DFT results

Task: estimate the r²SCAN+rVV10 result for the (110) surface of Cr3Ru (P4/mmm) (4.0 Å film) (remark: doubtful: the run may have ended in a false, metastable or unconverged electronic or spin state).
Answer: near-Fermi-level density of states (DOS, window half-width ≈ 0.2 eV) 1.248 states/eV per atom, spin polarization near the Fermi level 65.04 % and maximum spin magnetic moment on a single atom 3.299 μ_B

Task: estimate the DFT-PBEsol result for Pt5Cu4 (I4/mmm).
Answer: near-Fermi-level density of states (DOS, window half-width ≈ 0.2 eV) 0.942 states/eV per atom, VRH shear modulus G 66.46 GPa, VRH-averaged elastic modulus E 182.0 GPa, second-order elastic constant C$_{11}$ 363.5 GPa, second-order elastic constant C$_{12}$ 150.2 GPa and second-order elastic constant C$_{13}$ 198.5 GPa

Q: What does r²SCAN-L give for Ti$_{3}$MoGa$_{2}$(110) surface (P4/mmm) (11.3 Å thick film)?
A: The near-Fermi-level density of states (DOS, window half-width ≈ 0.2 eV) is 0.899 states/eV per atom.

Task: estimate the WC result for the (010) surface of Sr4Ca3Zn2 (C2/m) (6.3 Å film).
Answer: near-Fermi-level density of states (DOS, window half-width ≈ 0.2 eV) 0.824 states/eV per atom

Q: What does r²SCAN+D3(BJ) give for ZrTi2Nb2N5 (I4mm)?
A: The near-Fermi-level density of states (DOS, window half-width ≈ 0.2 eV) is 0.393 states/eV per atom.

Task: estimate the DFT-HSE06 result for Y$_{3}$AsS$_{2}$(11$\bar{2}$0) surface (P$\bar{3}$m1) (5.9 Å thick film).
Answer: near-Fermi-level density of states (DOS, window half-width ≈ 0.2 eV) 0.280 states/eV per atom

Task: estimate the DFT-HSE06 result for a thin (111)-oriented layer of Ir$_{3}$Rh (ca. 9 Å thick, outermost rhodium exchanged for cobalt).
Answer: near-Fermi-level density of states (DOS, window half-width ≈ 0.2 eV) 0.800 states/eV per atom, spin polarization near the Fermi level 2.73 % and maximum spin magnetic moment on a single atom 2.431 μ_B

Task: estimate the DFT-r2SCAN result for CrCu$_{8}$(001) surface (I4/mmm) (7.3 Å thick film).
Answer: near-Fermi-level density of states (DOS, window half-width ≈ 0.2 eV) 0.379 states/eV per atom, spin polarization near the Fermi level -3.68 % and maximum spin magnetic moment on a single atom 3.950 μ_B